Simulation summary

Calculations on P42/nmc-phase ZrO2 whose cation sites are 6.25% Ca and whose O sites are 3.12% vacant, the vacancies compensating the dopant (clamped to the polar phase's (111) plane at -2% biaxial strain, in its own lowest orientation, one quasi-random Zr30Ca2O62 cell) with PBEsol (remark: the same calculation in r2SCAN+rVV10 missed its lab check; the tetragonal cell is distorted, and is tetragonal only on average) yield an energy relative to the antipolar Pbca film of -29.7 meV per formula unit.